DFT results

bilayer of H-MoSTe (S-Mo-Te from the bottom) on WSe2 sliding from AbA BcB to AbA CaC stacking, bottom-up stacking notation, uppercase anions, strained into a commensurate 1×1 cell by optB86b-vdW (remark: not checked against measurements) -> lattice constant 3.317 Å, change in the electrostatic potential step (vacuum above minus below) 143.5 mV, switchable 2D polarization (half the magnitude of the change in the vertical dipole per area) 0.635 pC/m
phosphorus–oxygen bond rupture in a cluster model of P2O5–SiO2 glass, PO(OH)2-OSi(OH)3, on reaction with HF in aqueous media, 3 added explicit waters, c(etchant) = 1 mol/L, along the associative path by ωB97M-V/SMD//B3LYP-D4 (remark: this method missed its lab check; the change with temperature is unreliable) -> Gibbs energy barrier at 80 °C (largest rise from the reactants or any minimum reached first) 116.1 kJ/mol, log10 of the Eyring rate per bond in s⁻¹ (80 °C, 1 mol/L of etchant) -4.3
CH2CCH2* → CH2C* + CH2* on Si-terminated tetragonal WSi2(112) by rev-vdW-DF2 (remark: the surface itself rearranges) -> C-C distance in the transition state (breaking bond) 2.05 Å, magnitude of the transition state's imaginary frequency (rigid slab) 275 cm-1, net Bader charge on the adsorbate in the transition state -2.34 e, zero-point correction to the forward barrier -0.03 eV
IrCl3 + NH3 → IrH(NH2)Cl3 (gas phase, oxidative addition) by PBE0-D3(BJ)//ωB97X-D3(BJ) (remark: the same calculation in ωB97M-V missed its lab check on transition metals' reaction enthalpies; a ground state's spin is unsure; strong spin-orbit coupling is left out) -> reaction enthalpy at 298 K -48.7 kJ/mol
clean Ru(0001), reaction Hf(NEtMe)4 → Hf(NEtMe)3* + NEtMe* (Hf(NEtMe)4 = tetrakis(ethylmethylamido)hafnium), cell footprint 1.01 nm² by r2SCAN+rVV10 (remark: not checked against measurements) -> reaction energy (from the separated reactants to the adsorbed products) -3.17 eV
the reaction Al(acac)* → Al* + acac* on Al/Ni-terminated NiAl(110), acac: acetylacetonate by harmonic transition-state theory on rev-vdW-DF2 (remark: this method missed its lab check on barriers) -> log10 of the forward rate constant in s⁻¹ (200 °C) -4.6, log10 of the forward rate constant in s⁻¹ (300 °C) -1.5, log10 of the forward rate constant in s⁻¹ (400 °C) 0.7, log10 of the backward rate constant in s⁻¹ (300 °C, per site at unit coverages) 11.1
structurally rearranged OH-functionalized amorphous InGaZnO4 surface following OH-to-F ligand exchange at 3.4 nm⁻², simulation cell with a 1.16 nm² cross-section parallel to the surface by r2SCAN+rVV10 (remark: one patch of a glass that a learned potential made) -> mean Bader charge before the modification (surface Ga bonded to 1 F of the added atoms) 1.96 e, mean Bader charge after the modification (surface Ga bonded to 1 F of the added atoms) 1.99 e, mean length of the intact back bonds to O before the modification (surface Ga bonded to 1 F of the added atoms) 1.843 Å, mean length of the intact back bonds to O after the modification (surface Ga bonded to 1 F of the added atoms) 1.838 Å
C2H5(ads) → C2H4(ads) + H(ads) on Al-terminated Al3Ta(110) by harmonic transition-state theory on optB88-vdW//rev-vdW-DF2 (remark: the same calculation in rev-vdW-DF2 missed its lab check on barriers) -> log10 of the forward rate constant in s⁻¹ (200 °C) 0.6, log10 of the forward rate constant in s⁻¹ (300 °C) 2.7, log10 of the forward rate constant in s⁻¹ (400 °C) 4.3, log10 of the backward rate constant in s⁻¹ (300 °C, per site at unit coverages) 9.0
AlN [P63mc, hexagonal], ordered substitutional alloy with B occupying 1/6 of the Al sites, WZ structure, P31m Al5BN6 cell, charge state q = 0, (10-10)[-12-10] shear loading, other σij = 0 by DFT-PBEsol -> true shear stress (at 21% shear strain) 18.6 GPa, true shear stress (at 24.5% shear strain) 18.3 GPa
low quartz (SiO2), Os_Si defect, total magnetic moment 0 μB for q = 0 and 1 μB for q = -1, metastable configuration at q = -1 by HISS (remark: the spin is unsure; a lower electronic state was found; the carrier changes its orbital on the way; a real capture probably passes through an excited state; from an extrapolated curve; such barriers missed their lab check, and real ones can be far lower) -> classical capture barrier from the configuration-coordinate curves (electron capture at charge 0) 0.16 eV, classical capture barrier from the configuration-coordinate curves (hole capture at charge -1) 2.42 eV
rock-salt MgO, Zn_Mg defect, charge-state-specific ground-state geometry by DFT-r2SCAN (remark: not checked against measurements) -> relaxation volume (charge 0) 0.9 Å³, slope of the formation energy with tensile biaxial strain in the (001) plane (charge 0) -13 meV/%, slope of the formation energy with tensile strain under uniaxial stress along [110] (charge 0) -6 meV/%
HfO2:Zr in the polar orthorhombic phase at 25% cation substitution, the dopants filling adjacent (100) cation planes in turn, relaxed lattice, Hf24Zr8O64 simulation cell by r2SCAN+rVV10 -> mean Bader charge of Zr 2.69 e, mean Bader charge of Hf 2.73 e, mean Bader charge of O -1.36 e